With DFT-r2SCAN, we obtain for an O atom (bonded to 2 Ga and 1 Zn; 2.43 Å from the defect) at interstitial H (charge -1; as H on metal; nearest metals In at 1.9 Å, In at 2.0 Å, Ga at 2.7 Å, Ga at 2.8 Å and Zn at 3.0 Å) in amorphous InGaZnO4 quenched at 3 K/ps (remark: not checked against measurements; a learned potential made the glass; usually not the lowest form at this charge; without the cell's charged background, about 0.2 eV higher per unit of positive charge; with the core hole its sign may differ) an initial-state O 1s binding-energy shift (relative to its element's mean in the defect-free film) of -0.21 eV and an initial-state O 1s binding-energy shift (relative to the same atom without the defect) of -0.24 eV.
Calculations on an O atom (bonded to 1 In and 3 Zn; 3.09 Å from the defect) at an O vacancy holding one H (charge +1; as H on metal; the missing O was bonded to 4 Zn; nearest metals Zn at 2.0 Å, Zn at 2.0 Å, Zn at 2.0 Å, Zn at 3.0 Å and Zn at 3.4 Å) in a-In–Ga–Zn–O with cation ratio In:Ga:Zn = 1:1:4 with DFT-r2SCAN (remark: not checked against measurements; a learned potential made the glass; without the cell's charged background, about 0.2 eV higher per unit of positive charge; with the core hole its sign may differ) yield an initial-state O 1s binding-energy shift (relative to its element's mean in the defect-free film) of -0.24 eV and an initial-state O 1s binding-energy shift (relative to the same atom without the defect) of -0.02 eV.
With DFT-r2SCAN, we obtain for an O atom (bonded to 2 In and 1 Ga; to 3 In and 1 Ga without the defect; 2.32 Å from the defect) at an O vacancy holding two H (charge 0; as two H on metals; the missing O was bonded to 1 In and 2 Ga; nearest metals Ga at 1.8 Å, In at 2.1 Å, Ga at 2.5 Å, Zn at 3.3 Å and Ga at 3.4 Å) in a-In–Ga–Zn–O with cation ratio In:Ga:Zn = 2:3:1 (remark: not checked against measurements; a learned potential made the glass; with the core hole its sign may differ) an initial-state O 1s binding-energy shift (relative to its element's mean in the defect-free film) of 0.12 eV and an initial-state O 1s binding-energy shift (relative to the same atom without the defect) of 0.06 eV.
Calculations on an O atom (bonded to 2 In and 2 Zn; to 1 In and 3 Zn without the defect; 2.68 Å from the defect) at an O vacancy (charge +2; the missing O was bonded to 1 In and 3 Zn; nearest metals Zn at 2.1 Å, In at 2.2 Å, Zn at 2.3 Å, Zn at 2.4 Å and In at 3.4 Å) in a-InZnO (In:Zn = 1:3) with DFT-r2SCAN (remark: not checked against measurements; a learned potential made the glass; includes a lasting rearrangement of the glass; without the cell's charged background, about 0.2 eV higher per unit of positive charge; with the core hole its sign may differ) yield an initial-state O 1s binding-energy shift (relative to its element's mean in the defect-free film) of 0.36 eV and an initial-state O 1s binding-energy shift (relative to the same atom without the defect) of 0.20 eV.
Calculations on an O atom (bonded to 3 In and 1 Zn; 3.37 Å from the defect) at an O vacancy (charge 0; the missing O was bonded to 1 In, 1 Ga and 2 Zn; nearest metals In at 1.5 Å, Ga at 1.8 Å, Zn at 1.8 Å, Zn at 2.8 Å and Ga at 3.7 Å) in a-In–Ga–Zn–O with cation ratio In:Ga:Zn = 2:1:1 with DFT-r2SCAN (remark: not checked against measurements; a learned potential made the glass; with the core hole its sign may differ) yield an initial-state O 1s binding-energy shift (relative to its element's mean in the defect-free film) of 0.26 eV and an initial-state O 1s binding-energy shift (relative to the same atom without the defect) of -0.01 eV.
With DFT-r2SCAN, we obtain for an O atom (bonded to 1 In and 2 Ga; 2.52 Å from the defect) at an O vacancy holding one H (charge -1; as H on metal; the missing O was bonded to 3 In and 1 Ga; nearest metals In at 1.7 Å, Ga at 2.2 Å, In at 2.2 Å, Ga at 2.5 Å and Ga at 3.5 Å) in a-InGaO (In:Ga = 2:1) (remark: not checked against measurements; a learned potential made the glass; metals trap two of the electrons, and in HSE06 such forms are almost never as stable as charge +1; without the cell's charged background, about 0.2 eV higher per unit of positive charge; with the core hole its sign may differ) an initial-state O 1s binding-energy shift (relative to its element's mean in the defect-free film) of 0.67 eV and an initial-state O 1s binding-energy shift (relative to the same atom without the defect) of 0.12 eV.
With DFT-r2SCAN, we obtain for an O atom (bonded to 1 In and 2 Ga; 3.96 Å from the defect) at an O vacancy holding one H (charge +1; as H on metal; the missing O was bonded to 3 In; nearest metals In at 2.1 Å, In at 2.2 Å, In at 2.6 Å, Zn at 3.3 Å and Zn at 3.5 Å) in a-In–Ga–Zn–O with cation ratio In:Ga:Zn = 3:1:2 (remark: not checked against measurements; a learned potential made the glass; without the cell's charged background, about 0.2 eV higher per unit of positive charge; with the core hole its sign may differ) an initial-state O 1s binding-energy shift (relative to its element's mean in the defect-free film) of 0.54 eV and an initial-state O 1s binding-energy shift (relative to the same atom without the defect) of -0.20 eV.
Calculations on an O atom (bonded to 1 In and 2 Ga; 2.63 Å from the defect) at an O vacancy holding one H (charge -1; as H on metal; the missing O was bonded to 1 Ga and 2 Zn; nearest metals Zn at 1.6 Å, Zn at 1.9 Å, Ga at 2.0 Å, Zn at 2.9 Å and Ga at 3.3 Å) in a-In–Ga–Zn–O with cation ratio In:Ga:Zn = 1:1:2 with DFT-r2SCAN (remark: not checked against measurements; a learned potential made the glass; it may ionize in a larger cell; metals trap two of the electrons, and in HSE06 such forms are almost never as stable as charge +1; without the cell's charged background, about 0.2 eV higher per unit of positive charge; with the core hole its sign may differ) yield an initial-state O 1s binding-energy shift (relative to its element's mean in the defect-free film) of -0.11 eV and an initial-state O 1s binding-energy shift (relative to the same atom without the defect) of 0.14 eV.